First-principles data

r²SCAN+rVV10 run on Mg0.364Cd0.636Se (P63mc), configurationally random alloy finished: mean atomic volume = 27.5 A^3/atom
r²SCAN run on hexagonal perovskite Ru2MgBa3O9 (10-10), outermost layer half a layer of Ba2Mg2, subsurface O finished: local moment on the ruthenium atoms nearest the surface = 1.39 μB